First-principles data

We ran r²SCAN on tetragonal Cr8InGa [#83] (shear strain of +4.5% between the [110] and [001] directions) and found that its density of states within about 0.2 eV of the Fermi level is 0.105 states/eV per atom and its largest spin moment on one atom is 2.347 μB. We ran HSE on trigonal SrH2S2 [#164] and found that its calculated smallest direct gap is 4.858 eV. When cubic RhCo7 [#225] is calculated with PET-OMat-S (machine-learned potential), the shear modulus (Hill average) is 89.14 GPa, the Young's modulus (Hill average) is 226.5 GPa, the elastic constant C11 is 230.1 GPa, the elastic constant C12 is 131.6 GPa, the elastic constant C44 is 132.5 GPa and the Poisson's ratio (Hill average) is 0.271. When β-GaSe (uniaxial strain ε = +0.5% along [0001]) is calculated with HSE06+D3, the lattice constant a is 3.763 Å, the lattice constant c is 16.47 Å, the density is 4.892 g/cm³, the mean distance to the nearest neighbour is 2.454 Å, the shortest distance from Ga to its first shell of neighbours is 2.450 Å and the longest distance from Ga to its first shell of neighbours is 2.459 Å. Measurements on unstrained GaSe (hexagonal, P63/mmc) find a density of 5.03 g/cm³. Measurements on unstrained GaSe (β (GaS type), P63/mmc) find a = 3.755 Å (β assignment uncertain).